Computed values

Task: estimate the DFT (PBEsol) result for a (10-10)-oriented film of Sc3Pt2 (about 12 Å thick, with Ni for the outermost Pt).
Answer: N(E) within ~0.2 eV of EF 0.906 states/eV per atom

Task: estimate the r2SCAN meta-GGA result for the (010) face of Ba2In2Bi2P (C2/m) (8.6 Å film).
Answer: N(E) within ~0.2 eV of EF 0.072 states/eV per atom

Q: What does MS-PBEl give for the (11-20) face of LaRhCuZn (R3m) (4.3 Å film) (remark: doubtful)?
A: The N(E) within ~0.2 eV of EF is 0.602 states/eV per atom.

Task: estimate the WC result for BaScSi (P4/nmm).
Answer: N(E) within ~0.2 eV of EF 1.024 states/eV per atom

Task: estimate the HSE12s result for the (11-20) face of CoPt3 (R-3m) (6.8 Å film).
Answer: N(E) within ~0.2 eV of EF 0.407 states/eV per atom, spin polarization near EF -23.79 % and maximum atom-resolved spin moment 2.619 Bohr magnetons

Q: What does HSEsol+SOC give for Ir2Pt (I4/mmm)?
A: The N(E) within ~0.2 eV of EF is 0.916 states/eV per atom and the average electron speed at the Fermi level is 5.361 10⁵ m/s.

Task: estimate the r2SCAN meta-GGA result for the (001) surface of ZrInSn (Cmcm) (10.4 Å film) (remark: doubtful).
Answer: N(E) within ~0.2 eV of EF 0.434 states/eV per atom

Task: estimate the HSE06 hybrid DFT result for a (110) film of LaPt (about 13 Å thick).
Answer: N(E) within ~0.2 eV of EF 0.476 states/eV per atom